- La2ZnGe in Fm-3m, neutral Zn-on-La antisite, 32-atom cell, from the pure elements: vdW-DF2 (remark: doubtful: it includes the strain energy of another functional's geometry) E_f 0.28 eV
- cubic intermetallic TaAlCo4 in F-43m: DFT (PBEsol) E_f -0.28 eV per atom
- (100)-oriented tetragonal intermetallic Mg2Au2Ag surface in P4/mbm, film thickness 11.2 Å: HISS (remark: doubtful: it includes the strain energy of another functional's geometry) surface energy σ 1.14 J/m2
- monoclinic intermetallic Sr3PtPd8 in C2/m, neutral Sr self-interstitial (Sr_i), 36-atom simulation cell: vdW-DF2 density of states N(E) averaged over approximately EF ± 0.4 eV 0.577 states/eV per atom